At the r²SCAN level, AgRh2Mg3 (space group Cmmm, no. 65) shows a field gradient Vzz (Rh) of -1.30 ×10²¹ V/m², a field gradient's asymmetry (Rh) of 0.74, a field gradient Vzz (Ag) of 10.8 ×10²¹ V/m² and a field gradient's asymmetry (Ag) of 0.06.
According to r2SCAN+rVV10, Rb4ScNp3S8 (space group R-3m) has an electrons per atom (filled shells, Rb 4p) of 6.0, a band centre from the valence band top (filled shells, Rb 4p) of -12.13 eV, an electrons per atom (filled shells, Sc 3d) of 1.5, an electrons per atom (filled shells, Np 6d) of 2.0, an electrons per atom (filled shells, Np 5f) of 4.2 and a band centre from the valence band top (filled shells, Np 5f) of -0.74 eV.
According to r2SCAN shifted to the HSE06 gap, Mg3Ca4Sr2Ba3Si6O24 (space group P3, no. 143) has a refractive index at 589 nm (across c) of 1.75 and a refractive index at 589 nm (along c) of 1.78.
According to r2SCAN+U, Cu2V3P6TeO24 (space group P1, no. 1) has an elastic constant (C45) of 0.4 GPa, an elastic constant (C46) of 7.1 GPa and an elastic constant (C56) of -0.3 GPa.